DFT results

- NbSe2 in P63/mmc, at 1 GPa: GFN1-xTB (tight binding) DOS within ~0.2 eV of EF 1.419 states/eV per atom
- Ge2 Ru6 Si1 in P6̄, No. 174, under biaxial strain of +1% in the (0001) plane: r2SCAN DOS within ~0.2 eV of EF 0.722 states/eV per atom